* rhombohedral Pd₂NiGe₄ (R3̄m, no. 166), in the Pd₂NiSn₄ lattice: r2SCAN near-Fermi-level density of states (DOS, window half-width ≈ 0.2 eV) 0.512 states/eV per atom
* monoclinic Au₂CuPd₇Sn₂ (Cm, no. 8): SCAN+rVV10 near-Fermi-level density of states (DOS, window half-width ≈ 0.4 eV) 0.411 states/eV per atom
* cubic Zn₃CuO (Pm3̄m, no. 221), in the Ni₃CuO lattice: LDA near-Fermi-level density of states (DOS, window half-width ≈ 0.2 eV) 0.228 states/eV per atom
* orthorhombic Sr₂ZrPbO₆ (Pmna, no. 53): HSE06 formation energy from the elements -2.6 eV per atom